Calculated properties

PET-MAD-S 1.6 (machine-learned potential) gives Cu6InGa (space group P-6m2) a bulk modulus K of 118 GPa. GGA-PBEsol gives Ru5CoAl6 (space group P4/mmm) a room-temperature resistivity of 9.7 uOhm cm. HSE gives Ga3Al2P2Sb3 (space group R3m) (-0.5% biaxial strain in the (0001) plane) a theoretical E_gap of 0.91 eV. r2SCAN+SOC predicts that SrCu4Ag (space group R3m) has a DOS near EF (about ±0.4 eV) of 0.386 states/eV per atom.